Calculated properties

compound & system & method & remark & result \\
\hline
OH-terminated amorphous Al2O3 (7.2 OH nm⁻²) & surface O atom (bonded to 3 Al; accepting an H bond from O; 2.9 Å below the adsorbate-free surface's top heavy atom) beside intact adsorbed GaMe3, coverage = 0.90/nm2 & PBEsol ΔSCF on r2SCAN+rVV10 geometries & its lab check passed, but had no case like this; one small patch, and a learned potential made the glass; the surface is metastable, as it has a lower form; a bond of the surface opens & oxygen 1s ionisation energy referred to the adsorbate-free surface's vacuum level after calibration against a single measured line 536.00 eV; O 1s chemical shift referenced to the substrate's own O 1s line -0.04 eV \\
OH-terminated amorphous SiO2 (4.1 OH nm⁻²) & O atom (in a molecule with no bond to the surface; bonded to H and C; accepting an H bond from O, donating an H bond to O) of intact adsorbed iPrOH, coverage = 0.69/nm2 & PBEsol ΔSCF on r2SCAN+rVV10 geometries & its lab check passed, but had no case like this; one small patch, and a learned potential made the glass; the surface is metastable, as it has a lower form & oxygen 1s ionisation energy referred to the adsorbate-free surface's vacuum level after calibration against a single measured line 538.32 eV; O 1s chemical shift referenced to the substrate's own O 1s line 0.15 eV \\
hydroxylated MgO(111) substrate with 13.1 × 10¹⁴ bridging OH groups/cm² & O atom (bonded to O of the surface; accepting 2 H bonds from O) of adsorbed atomic O, coverage = 1.09/nm2 & HSE06 ΔSCF on r2SCAN+rVV10 geometries & at best metastable, as a reacted form is lower; less sure, as electrons probably drifted into a level that the hole pulls down & oxygen 1s ionisation energy referred to the adsorbate-free surface's vacuum level after calibration against a single measured line 533.93 eV; O 1s chemical shift referenced to the substrate's own O 1s line 1.84 eV \\
surface-hydroxylated m-HfO2(-111) (2.3 OH_t and 2.3 OH_br per nm²) & O atom (bonded to 2 H, and to Hf of the surface; donating an H bond to O) of intact adsorbed H2O, coverage = 0.76/nm2 & r2SCAN ΔSCF on r2SCAN+rVV10 geometries & its lab check passed, but had no case like this & oxygen 1s ionisation energy referred to the adsorbate-free surface's vacuum level after calibration against a single measured line 538.45 eV; O 1s chemical shift referenced to the substrate's own O 1s line 3.25 eV; ΔBE_initial(O 1s) vs. substrate peak 1.32 eV; final-state contribution to the O 1s core-level shift relative to the substrate peak 1.93 eV \\
amorphous Al2O3 between Mo(110) electrodes with 6.2 more O per nm² & O atom (bonded to 2 Al at 1.86 to 1.91 Å and 2 Mo at 2.10 to 2.37 Å; 1.7 Å into the amorphous Al2O3 from the electrode's outer plane) in a stack & r2SCAN ΔSCF & atoms' shifts narrowly missed their lab check; one small model of the interface; the stack has a lower, rebuilt form; the oxide's binding energies are probably too high & BE(O 1s) from the Fermi level after calibration against a single measured line 530.74 eV \\
bare Ru(0001) & O atom (in O3Ru; bonded to Ru, and to 2 Ru of the surface) of the adsorbed product of the step RuO4 → RuO3* + O*, coverage 0.99 per nm² & r2SCAN ΔSCF on r2SCAN+rVV10 geometries & its lab check passed, but had no case like this; the product may have lower forms & O 1s core-electron binding energy (CEBE) from E_F on a scale anchored to one measured line 529.85 eV \\
bare, unpassivated amorphous InGaZnO4 & surface O atom (bonded to Ga, and to Mo of the adsorbate; 0.2 Å below the adsorbate-free surface's top heavy atom) beside intact adsorbed MoF6, coverage = 0.86/nm2 & r2SCAN ΔSCF on r2SCAN+rVV10 geometries & its lab check passed, but had no case like this; one small patch, and a learned potential made the glass; partly dissociated, with a bond stretched by over 18%; a bond of the surface opens; less sure, as electrons probably drifted into a level that the hole pulls down & oxygen 1s ionisation energy referred to the adsorbate-free surface's vacuum level after calibration against a single measured line 538.10 eV; O 1s chemical shift referenced to the substrate's own O 1s line 2.06 eV; final-state contribution to the O 1s core-level shift relative to the substrate peak 0.09 eV \\